Task: estimate the r2SCAN+rVV10 result for a freestanding (110)-oriented tetragonal HfO2 (P42/nmc) thin film with a thickness of 6 cation layers (each surface loses 1 O per 26 Å² cell and gains 2 Cl per O lost, hkl referred to a 3.6 × 3.6 × 5.2 Å cell) (remark: not checked against measurements; the film left that phase as it relaxed, and what it became depends on the search; the k-mesh can miss a band edge).
Answer: average ionization potential of the two surfaces 8.32 eV, electron affinity χ (two-surface average) 4.81 eV and computed E_gap (counting any surface states) 3.51 eV

Q: What does HSE06 on r2SCAN+rVV10 geometries give for an unsupported 2-cation-layer Hf0.5Zr0.5O2 (010) slab cleaved from the centrosymmetric orthorhombic Pbcn phase (pristine surface, alternating planes of hafnium and zirconium, indexed using lattice parameters 4.9, 5.7 and 5.2 Å) (remark: not checked against measurements; it may have no barrier to the lower form; only metastable; the k-mesh can miss a band edge)?
A: The ionization energy of the surface with the higher vacuum level is 6.07 eV, the ionisation energy on the lower-vacuum-level side is 5.75 eV, the electron affinity E_ea of the termination with the higher vacuum energy is 1.62 eV, the electron affinity of the surface with the lower vacuum level is 1.30 eV and the computed E_gap (counting any surface states) is 4.45 eV.